DFT results

crystal & symmetry & system & functional & remark & result \\
\hline
Sn$_{2}$Ru & No. 140 & Bi on the Ru site, substituted fraction x = 1/8 & SOGGA11 & - & electronic density of states near the Fermi level (within about 0.4 eV) 0.514 states/eV per atom \\
TiIrZn2 & P21/m & (100) surface, 9.9 Å film & r2SCAN meta-GGA & - & electronic density of states near the Fermi level (within about 0.2 eV) 0.578 states/eV per atom \\
(10-10)-oriented Fe$_{2}$Mg surface & No. 194 & thickness t = 4.1 Å & GGA-PBEsol & - & surface energy γ 1.70 J/m² \\
Co$_{9}$WNbTa & No. 38 & neutral W antisite on the Co site (next to 8 Co, 2 Nb, 1 Ta and 1 W), 24-atom supercell & TM & - & electronic density of states near the Fermi level (within about 0.4 eV) 0.840 states/eV per atom \\
AlGa$_{7}$As$_{2}$Sb$_{6}$ & No. 6 & neutral missing Ga atom (site 7 of 7), 32-atom cell, μ$_{i}$ = μ$_{i}$(pure element) & HSE06 hybrid DFT & doubtful: it includes the strain energy of another functional's geometry & defect formation enthalpy ΔH$_{f}$ 2.93 eV \\
(0 0 1)-oriented ZnPdYb surface & No. 62 & thickness t = 7.8 Å & r2SCAN meta-GGA & - & mean nearest-neighbor separation 2.657 Å; distance between the top and bottom atomic planes of the slab 6.722 Å; smallest interatomic separation 2.542 Å \\
(11-20)-oriented ZnPtSr surface & No. 187 & thickness t = 6.5 Å & optB88-vdW & - & work function φ 3.55 eV \\
Mg3Au & P31m & - & HSE06 hybrid DFT & - & electronic density of states near the Fermi level (within about 0.4 eV) 0.245 states/eV per atom \\
(11-20)-oriented AgScTe$_{2}$ surface & No. 160 & thickness t = 4.2 Å & DFT-LDA & doubtful: it includes the strain energy of another functional's geometry & surface energy γ 0.42 J/m² \\
(1 0 0)-oriented TcSrO$_{3}$ surface & No. 12 & thickness t = 18.2 Å & SOGGA & - & calculated VBM–CBM gap 0.31 eV \\
AlMo$_{6}$Ti & No. 200 & Ge on the Al site, substituted fraction x = 1/4 & r2SCAN meta-GGA & - & electronic density of states near the Fermi level (within about 0.4 eV) 0.681 states/eV per atom \\
(11-20)-oriented MoTa$_{2}$Ti$_{6}$ surface & No. 147 & thickness t = 11.8 Å & r2SCAN meta-GGA & - & surface energy γ 2.25 J/m² \\
MgI$_{2}$ & No. 156 & freestanding sheet, layer number N = 1 & evGW0@r2SCAN & - & calculated VBM–CBM gap 6.62 eV \\
Ca$_{4}$Sr$_{2}$Ba & No. 156 & neutral Sr antisite on the Ba site, 28-atom supercell & HSE06 hybrid DFT & - & electronic density of states near the Fermi level (within about 0.4 eV) 1.033 states/eV per atom \\
NiPtHf$_{2}$Si$_{2}$ & No. 160 & - & r2SCAN meta-GGA & - & c$_{33}$ 292.8 GPa; c$_{44}$ 79.83 GPa; VRH Poisson's ratio 0.291; longitudinal acoustic velocity (polycrystalline average) 5.087 km/s; isotropic aggregate V$_{S}$ 2.760 km/s; Debye temperature from elastic constants 354.4 K \\
Ti$_{2}$GeO$_{6}$ & No. 136 & - & GGA-PBEsol & without LO-TO splitting & highest phonon wavenumber at q = 0 (without LO–TO splitting) 793 cm^-1 \\
(1 0 0)-oriented RhZrMg$_{2}$ surface & No. 139 & thickness t = 10.7 Å & DFT-LDA & - & work function φ 3.27 eV \\
Ti2MnFe & P4/mmm & (110) surface, 4.1 Å film & r2SCAN meta-GGA & doubtful & magnetic moment per atom 0.61 Bohr magnetons per atom \\
(11-20)-oriented Cr$_{2}$C surface & No. 166 & thickness t = 6.9 Å & GGA-PBEsol & - & magnetic moment per atom 0.27 Bohr magnetons per atom \\
Ga7As2Sb5 & Cm & neutral Sb vacancy (site 1 of 5), 42-atom cell, from the pure elements & MACE-MPA-0 (machine-learned potential) & doubtful: a label or description may not fit the structure that was computed & defect formation enthalpy ΔH$_{f}$ 2.03 eV \\
Rh$_{4}$IrNb$_{5}$ & No. 123 & - & r2SCAN+D3(BJ)-ATM & doubtful: it includes the strain energy of another functional's geometry & formation energy from the elements -0.48 eV/atom \\
(1 0 0)-oriented Ni$_{3}$Mn surface & No. 139 & thickness t = 7.0 Å & MEAM (force field) & - & surface energy γ 1.90 J/m² \\
ordered Sn$_{0.6}$Ge$_{0.4}$ & No. 8 & In on the Sn site (site 6 of 6), substituted fraction x = 1/18 & HSE06 hybrid DFT & - & electronic density of states near the Fermi level (within about 0.4 eV) 0.394 states/eV per atom \\
RhCu$_{2}$Se$_{4}$ & No. 10 & - & r2SCAN+SOC & - & electronic density of states near the Fermi level (within about 0.4 eV) 0.415 states/eV per atom \\
Sr3YZn4 & P4/mmm & - & HISS & - & calculated VBM–CBM gap 0.00 eV \\
(1 1 0)-oriented GaNiRhMn surface & No. 216 & thickness t = 6.2 Å & HSE06 hybrid DFT & - & calculated VBM–CBM gap 0.00 eV \\
GaPtHf & No. 190 & Sc on the Hf site, substituted fraction x = 1/12 & GGA-PBEsol & - & substitution energy E$_{sub}$ -0.38 eV \\
Sc5In2N7 & C2/m & Hf substituting for Sc (site 1 of 3), 1 in 10 & PET-OMat-S (machine-learned potential) & - & substitution energy E$_{sub}$ 0.11 eV \\
Sn$_{3}$TiS$_{8}$ & No. 156 & As on the S site (site 6 of 8), substituted fraction x = 1/24 & DD-r2SCANH & doubtful: the k-mesh, or the interpolation on it, may be too coarse & calculated largest spacing between adjacent energy levels near the Fermi level 0.780 eV; total magnetization of the cell 0.000 Bohr magnetons; largest on-site spin moment 0.000 Bohr magnetons \\
GaAuTe$_{2}$ & No. 1 & neutral missing Au atom (site 1 of 2), 32-atom cell, μ$_{i}$ = μ$_{i}$(pure element) & N12 & doubtful: it includes the strain energy of another functional's geometry & defect formation enthalpy ΔH$_{f}$ 0.62 eV \\
CaCuO2 & Cmcm & neutral Ca vacancy, 32-atom cell & HSE06 hybrid DFT & - & electronic density of states near the Fermi level (within about 0.4 eV) 0.129 states/eV per atom \\
In$_{5}$NP$_{4}$ & No. 8 & - & r2SCAN meta-GGA & - & calculated energy gap between occupied and unoccupied states 0.000 eV \\